Simulation summary

At the r2SCAN level, LiZn2AlO4 (I-42m) shows a volume of 10.9 Å³ per atom. According to r2SCAN, CsNaZnS$_2$ (C2/c) has a volume of 26.3 Å³ per atom. At the PBEsol level, MnCoZn$_4$ (P4/mmm) (-2% uniaxial strain along [100]) shows a lowest optical phonon at the zone centre (negative if imaginary) of 84.52 cm⁻¹. According to PBEsol, WRh$_2$ (Cmcm) (remark: without LO-TO splitting) has a highest zone-center phonon frequency of 246 cm⁻¹. At the r2SCAN level, ScIn2AlN4 (R-3m) (remark: without LO-TO splitting) shows a highest zone-center phonon frequency of 661 cm⁻¹. At the optB88-vdW level, ordered HfZn$_{0.5}$Cd$_{0.5}$ (P4/mmm) (remark: doubtful: the average over energy may be far from the value at the Fermi level itself, and can even change the other way) shows a density of states within about 0.2 eV of the Fermi level of 0.919 states/eV per atom. At the r2SCAN level, CaAgSi$_3$ (I4mm) (remark: doubtful) shows a Drude plasma energy (along c) of 2.478 eV and a resistivity times mean free path, ρλ (along c) of 60.96 10⁻¹⁶ Ω m². According to r2SCAN, AgCdCuGeS₃Se (P1) has a formation energy of -0.47 eV per atom.